{"compound": "tetragonal intermetallic Al3V", "space_group": "I4/mmm", "system": "disorder due to antisite defects, D0₂₂ structure, long-range order parameter S = 0.75, with 1 for perfect order and 0 for a random alloy", "method": "PBEsol", "root-mean-square displacement of atoms from their ideal lattice positions [Å]": 0.08, "largest principal strain against the perfect crystal at equal volume (in any cell, uncertain by up to 2 points) [%]": 2.5}
{"compound": "L12 TaIr3", "system": "orientation-averaged, single crystal, diffuse surface scattering (p = 0)", "method": "r2SCAN + spin-orbit coupling + a Boltzmann size-effect model", "remark": "not checked against measurements; its bulk resistivity comes from a calculation that missed its lab check", "resistivity of a 5 nm wide square wire at 295 K [μΩ-cm]": 37.5, "resistivity of a 10 nm wide square wire at 295 K [μΩ-cm]": 23.5, "resistivity of a 20 nm wide square wire at 295 K [μΩ-cm]": 16.4, "resistivity of a 50 nm wide square wire at 295 K [μΩ-cm]": 12.0}
{"compound": "surface reaction CH2CHCHC_ads → CHCHCHC_ads + H_ads on single-crystal Mo(110)", "method": "harmonic transition-state theory on rev-vdW-DF2", "remark": "this method missed its lab check on barriers", "log10 k_fwd (s⁻¹) at 200 °C": 10.9, "log10 k_fwd (s⁻¹) at 300 °C": 11.4, "log10 k_fwd (s⁻¹) at 400 °C": 11.7, "log10 of the reverse rate constant in s⁻¹ at 300 °C, per site at unit coverages": 4.9}
{"compound": "rock salt MgO", "system": "substitutional Cr impurity at the Mg site, q = +1, S = 3/2, without phonon–carrier scattering, n_def = 1×10²⁰ cm⁻³", "method": "HSE06 (partly with r2SCAN force constants) + T-matrix and Boltzmann transport", "remark": "the same calculation in r2SCAN missed its lab check on dopants that give free carriers; leaves out scattering by the defect's spin or reorientation", "phonon thermal conductivity at 300 K with the defect's mass mismatch but unchanged force constants [W/mK]": 48.5}
{"compound": "reaction CHCHCCHO* + O* → CHCHCCO* + OH* on the Ru(10-15) surface", "method": "RPBE//rev-vdW-DF2", "Ea relative to separately adsorbed reactants [eV]": 1.93}
{"compound": "low-density amorphous InGaZnO4 (5.53 g/cm³)", "system": "O atom (bonded to 1 In and 2 Ga; 3.73 Å from the defect) at interstitial H (charge -1; as a hydroxyl; nearest metals Ga at 2.4 Å, Zn at 2.5 Å, Ga at 2.7 Å, In at 2.9 Å and Zn at 3.0 Å)", "method": "LAK on r2SCAN geometries", "remark": "such values missed their lab check; a learned potential made the glass; metals trap two of the electrons, and in HSE06 such forms are almost never as stable as charge +1; includes a lasting rearrangement of the glass", "¹⁷O quadrupolar coupling constant C_Q [MHz]": 3.61}
{"compound": "ferroelectric LiNbO3", "system": "substitutional Ta impurity at the Li site", "method": "HSE06", "zero-phonon energy for hole capture at a centre of charge +3 [eV]": 4.13, "dFC (hole capture, initial charge state +3) [eV]": 0.62, "mean phonon energy Eph for capture of a hole by the +3 charge state [meV]": 92, "HR factor S, lower limit (h⁺ capture, charge state +3)": 6.8, "classical barrier for nonradiative hole capture in charge state +3 [eV]": 4.96, "emission maximum assuming radiative hole capture by a center of charge +3 [eV]": 3.51}
{"compound": "the gas-phase dissociative electron attachment e⁻ + HfCl3(OtBu) → HfCl3⁻ + OtBu", "method": "B2GP-PLYP-D3(BJ)//ωB97X-D3(BJ)", "remark": "not checked against measurements", "thermodynamic threshold energy at 0 K [eV]": 4.36}